First-principles data

formula & system & theory & remark & result \\
\hline
the gas-phase ion-pair formation e⁻ + PdO2 → PdO⁺ + O⁻ + e⁻ & - & B2GP-PLYP-D3(BJ)//ωB97X-D3(BJ) & not checked against measurements; a ground state's spin is unsure & thermochemical threshold energy at 0 K 9.96 eV \\
the gas-phase ion-pair formation e⁻ + GeMe3(NC4H8) → GeMe2(NC4H8)⁺ + CH3⁻ + e⁻ & ligand: pyrrolidino & r²SCAN-D4//ωB97X-D3(BJ) & not checked against measurements & thermochemical threshold energy at 0 K 8.76 eV \\
ZrO$_{2}$:Al (Pca2₁, 6.25% cation-site substitution, 1.56% of O sites vacant for charge balance) & (001) thin film under -1% epitaxial strain, equal biaxial, one Zr$_{30}$Al$_{2}$O$_{63}$ SQS supercell, single-domain, Cartesian 1 along the longest lattice vector of the polar cell, 3 along +P with fluorite as the zero of polarization & r²SCAN+rVV10 & not checked against measurements & piezoelectric constant d33,f of a clamped film (along its normal) -5.09 pm/V \\
CH$_{2}$CHCH* → CHCHCH* + H* on N/Ti-terminated TiN(100) & - & rev-vdW-DF2 & - & C-H distance in the transition state (breaking bond) 1.51 Å; magnitude of the transition state's imaginary frequency (rigid slab) 1162 cm-1; net Bader charge on the adsorbate in the transition state -0.24 e; zero-point correction to the forward barrier -0.07 eV \\